crystal; space group; method; result
Ca2TiVO6; P21/m; r2SCAN+U; "V quadrupolar coupling magnitude 9.03 MHz; position of the highest-frequency peak in the vanadium NQR spectrum 1.91 MHz"
K3Sc3HfTe8; R-3m; r2SCAN+rVV10; "Sc quadrupolar coupling magnitude 3.12 MHz; position of the highest-frequency peak in the scandium NQR spectrum 0.642 MHz; zz component of the Hf electric-field-gradient tensor in its principal axis system -2.33 ×10²¹ V/m²; hafnium electric field gradient (EFG) asymmetry parameter 0.00; Hf quadrupolar coupling magnitude 190 MHz; position of the highest-frequency peak in the hafnium NQR spectrum 40.7 MHz"
Sc2GaSn3; I41/amd; r2SCAN meta-GGA; "Ga quadrupolar coupling magnitude 1.17 MHz; position of the highest-frequency peak in the gallium NQR spectrum 0.587 MHz"
CoV3S6; P6322; r2SCAN meta-GGA; "S quadrupolar coupling magnitude 5.49 MHz; position of the highest-frequency peak in the sulfur NQR spectrum 3.03 MHz"
Sr2GaGeTe5; Cmc21; r2SCAN+rVV10; "Ge quadrupolar coupling magnitude 25.3 MHz; position of the highest-frequency peak in the germanium NQR spectrum 4.20 MHz"
MgNi7As2; I4/mmm; r2SCAN meta-GGA; "As quadrupolar coupling magnitude 9.69 MHz; position of the highest-frequency peak in the arsenic NQR spectrum 4.84 MHz"
Fe2ScO2(BO3); Pbam; r2SCAN+U; "B quadrupolar coupling magnitude 2.62 MHz; position of the highest-frequency peak in the boron NQR spectrum 1.31 MHz"
Rh4GaGe3; R3; r2SCAN meta-GGA; "Ge quadrupolar coupling magnitude 42.1 MHz; position of the highest-frequency peak in the germanium NQR spectrum 7.00 MHz"